DFT results

ordered GeHf0.5Ti0.5O3 (P4/mmm, No. 123), on the lattice of Sn2HfTiO6; PBEsol+U; calculated energy gap 1.0 eV
PtNiSi (P63/mmc, No. 194), at 5 GPa; PBEsol; cell length a 3.957 Å; lattice parameter c 5.375 Å; density 12.84 g/cm^3; nearest-neighbor distance averaged over all atoms 2.407 Å; d_min(Ni–first shell) 2.285 Å; largest Ni–ligand distance in the first coordination shell 2.285 Å